[PBE0-D3(BJ)//ωB97X-D3(BJ)] the gas-phase dissociative electron attachment e⁻ + Mo(NtBu)(NMe2)2 → Mo(NMe2)2⁻ + NtBu (remark: not checked against measurements; the double hybrid and the other functionals disagree; a ground state's spin is unsure): Eth (thermochemical, 0 K) = 4.03 eV
[optB88-vdW//r2SCAN+rVV10] bare W(110) slab, reaction [CH3O3S]* + HfCl4 → Cl* + [CH3O3S]HfCl3* at a full inhibitor layer of methanesulfonic acid (bound by MeSO3H → CH3SO3* + ½ H2; 6.1 per nm²), 1.48 nm² supercell (remark: not checked against measurements; a product has no bond to the surface, and might desorb): reaction energy to the adsorbed products, relative to the separated reactants = -0.38 eV
[rev-vdW-DF2] CHNC(CH3)NC* on Rh(111) (remark: this method missed its lab check): energy of formation from CH4(g), NH3(g) and H2(g) = 4.44 eV
[r2SCAN+rVV10] organosilicate glass (SiCOH) with 25% of its bridges as Si-CH2-Si (Si32C16O48H32 model), one Xe atom, diffusion-path bottleneck for a single cell, surrounding ring of 8 Si, 2 C and 6 O, nearest atom of the undisturbed glass 1.61 Å from the centre, closest gas–glass pair Xe–O at 2.93 Å, evaluated at the transition state (remark: the glass is a bond-switching model): largest harmonic wavenumber of the guest species with the host immobilized = 130 1/cm, 2nd highest harmonic frequency from the guest-only partial Hessian = 80 1/cm
[rev-vdW-DF2] CH3CH(CH2)NC(CH3)NC(CH2)CH3* on Cu(111): q_ads (Bader) = -0.67 e, work function change upon adsorption at one adsorbate per 1.41 nm² = -1.19 eV, highest-frequency harmonic mode of the adsorbate = 3106 1/cm
[r2SCAN ΔSCF on r2SCAN+rVV10 geometries] Ir(111), with a quarter layer of O in fcc hollows (2×2), surface Ir atom (bonded to 9 Ir, and to F of the adsorbate; 1.2 Å below the adsorbate-free surface's top heavy atom) beside reacted hexafluorobutadiene (split into F (on Ir) and C4F5 (on Ir and O)), coverage 0.98 per nm² (remark: its lab check passed, but had no case like this; other products may be lower): BE(Ir 4f7/2) relative to the Fermi edge with single-line experimental calibration = 60.78 eV, binding energy offset of the iridium 4f7/2 photoemission peak from the substrate's own peak = -0.03 eV, initial-state term of ΔEB(Ir 4f7/2) relative to the substrate line = -0.05 eV, final-state component of the Ir 4f7/2 CLS (referenced to the substrate line) = 0.02 eV
[HSE06-D3//r2SCAN+rVV10] butanal adsorbed on Si(100)-(2×1), with one H on each dimer atom, adsorbed as the whole molecule, 0.85 per square nanometre (remark: not checked against measurements; at best metastable, as a reacted form is lower in r2SCAN+rVV10): ΔE_ads (negative means binding) = -0.40 eV
[r2SCAN+rVV10] NF3 adsorbed on a clean amorphous InGaZnO4 surface, adsorbed as the whole molecule, 0.86 per square nanometre (remark: one small patch, and a learned potential made the glass; at best metastable, as a reacted form is lower in r2SCAN+rVV10): adsorbate net charge from Bader analysis = 0.02 e, shift in the local vacuum level above the surface upon adsorption = -0.32 eV
[r2SCAN+rVV10//rev-vdW-DF2] elementary step SiHCH3* + * → SiCH3* + H* on Ru(0001) (remark: not checked against measurements; a bond is so stretched that an adsorbate may be little more than its pieces): surface reaction energy ΔE, each adsorbate in its own cell = -0.12 eV
[r2SCAN+rVV10] Hf(OiPr)4 adsorbed on TiN(111), with a full layer of NH in the places of the next N, coverage 0.68 per nm², intact (remark: an idealized termination): adsorbate net charge from Bader analysis = -0.10 e, work function shift upon adsorption = 1.04 eV
[r2SCAN on HSE06 geometries] rutile titanium dioxide (space group No. 136), Cu substituting for Ti, charge -2, spin 1/2, about C2h symmetry, nucleus: O with 2 Ti at 1.85 Å and 1 Cu at 2.09 Å, 2.09 Å from the atom with the most spin, mean of 2 alike (remark: in a test radical the isotropic part was over 25% off the all-electron value): isotropic ¹⁷O hyperfine constant A_iso = -9.01 MHz, axial component of the ¹⁷O hyperfine tensor, (A∥ − A_iso)/2 = -2.69 MHz
[PBE0-D3(BJ)/SMD//B3LYP-D4] Ge-Si bond breaking by NH2O⁻(aq) in SiGe modeled as a Ge(SiH3)(OH)2-SiH3 cluster, associative pathway, 3 additional explicit waters, etchant concentration 1 mol/L (remark: this method missed its lab check; the change with temperature is unreliable; ωB97M-V's barriers for Ge and SiGe are far above those from measured etch rates): log10 of the Eyring rate constant per bond (s⁻¹) at 80 °C and 1 M etchant = -0.4
[DFT (r2SCAN)] baddeleyite-type hafnia, interstitial Ta, net spin moment: 1 μB for charge 0, 0 μB for charge -1 (remark: the host also self-traps holes; such values missed their lab check): photoluminescence linewidth at 0 K for recombination of a valence-band hole with the defect in charge state -1 = 0.42 eV
[ωB97M-V//PBE0-D3(BJ)] gas-phase reaction ScH3 + H2O → ScH2(OH) + H2 (remark: not checked against measurements; the reactants first form a complex; the barrier from the reactants' complex may be much higher): apparent enthalpy barrier of the single step at 298 K, relative to infinitely separated reactants = -102.1 kJ mol⁻¹, ΔG‡ (298 K, 1 bar), one step, relative to separated reactants = -63 kJ mol⁻¹, ΔG‡ (500 K, 1 bar), one step, relative to separated reactants = -36 kJ mol⁻¹, ΔG‡ (700 K, 1 bar), one step, relative to separated reactants = -10 kJ mol⁻¹
[B2GP-PLYP-D3(BJ)//ωB97X-D3(BJ)] gas-phase dissociative ionization e⁻ + SeH(OiPr) → SeH + OiPr⁺ (rearranged) + 2 e⁻ (remark: not checked against measurements): Eth (thermochemical, 0 K) = 7.80 eV
[RPBE//r2SCAN+rVV10] α-AlF3(01-12), 5c site, reaction Al* + 3 F* + 3 CH4(g) → Al vacancy + Al(CH3)3(g) + 3 HF(g) at a top Al atom (originally bonded to 5 F), 1.92 nm² surface cell (remark: r2SCAN+rVV10 missed its lab check on which materials etch): overall reaction energy per atom removed = 8.84 eV
[scalar-relativistic MP2] isolated H⁰–In⁰ atom pair, lowest electronic state found, relative to the separated-atom limit (remark: not checked against measurements): E_int at R = 0.25 Å = 647.4 eV, E_int at R = 0.3 Å = 440.2 eV, E_int at R = 0.35 Å = 305.5 eV, E_int at R = 0.4 Å = 215.7 eV, E_int at R = 0.45 Å = 155.1 eV, E_int at R = 0.5 Å = 113.6 eV
[ωB97X-D3(BJ)] transition state for the gas-phase protolysis reaction WCl5 + HCOOH → W(HCOO)Cl4 + HCl, S = 1/2 pathway: length of the breaking W–Cl bond = 2.74 Å, Mayer bond order (MBO) of the W–Cl bond being broken = 0.34, length of the breaking H–O bond = 4.19 Å, Mayer bond order (MBO) of the H–O bond being broken = 0.00, length of the forming W–O bond = 1.86 Å, W–O Mayer bond order (forming bond) = 1.11
[DFT (r2SCAN)] polar orthorhombic (Pca21) Hf0.5Zr0.5O2 with Ti on 9.38% of the cation sites, stress-free, one quasi-random Zr15Hf14Ti3O64 cell, uniform polarization reversal with the polar and spacer layers swapping roles (remark: not checked against measurements): ΔE(reversed − initial), same dopant site occupancy = 0.7 meV per formula unit, Ps along c (ΔP/2) = 46.1 μC cm⁻²
[r2SCAN ΔSCF] 4H-silicon carbide, O substituting for C, 4H polytype, charge 0, on the C site with 4 Si at 1.89 Å, atom: C with 4 Si at 1.90 to 1.91 Å, 3.1 Å from the defect (remark: such values missed their lab check): C 1s core-level shift relative to the same site in the perfect crystal = 0.32 eV, C 1s BE shift referenced to the mean over C sites in the pristine host = 0.29 eV, initial-state term of ΔEB(C 1s) (defective minus perfect crystal, same site) = 0.37 eV, ΔEB(C 1s) due to final-state effects (vs. the same site in the pristine host) = -0.05 eV
[DFT (r2SCAN)] hafnium monosilicide (space group No. 62), V_Hf-V_Si divacancy (remark: not checked against measurements; a lower path may exist): migration volume ΔVm along [001] = -3.7 Å^3, ν* (Vineyard), ∥ c = 790 THz, magnitude of the imaginary frequency at the saddle point along c = 4.7 THz
[B2GP-PLYP-D3(BJ)//ωB97X-D3(BJ)] gaseous pyridazine (remark: not checked against measurements; more diffuse functions might bind the anion more; the ion is at best metastable): anion VDE = -0.07 eV
[DD-PBE0 on r2SCAN geometries] an extra Cu atom in amorphous In2O3, mean over cells' lowest sites (remark: not checked against measurements; a learned potential made the glass; charge or spin leaves the guest in some cells; an electronic state is unsure): (2+/+) CTL above the VBM = 2.34 eV
[r2SCAN on r2SCAN+rVV10 geometries] K in place of Li at the 180° domain wall on (11-20) in R3c LiNbO3, the Y wall, charge 0, defect at (0.25, 0.25, 0.25) of the non-polar parent's rhombohedral cell, one defect per 82 Å² of wall (remark: not checked against measurements): migration barrier for the domain-wall step through the defect, easier direction = 0.075 eV, domain-wall step barrier through the defect, harder direction = 0.157 eV, maximum cumulative energy rise as the domain wall passes the defect, easier direction = 0.324 eV, overall DW propagation barrier across the defect site (harder direction) = 0.325 eV, DW migration barrier, defect-free, same wall area = 0.214 eV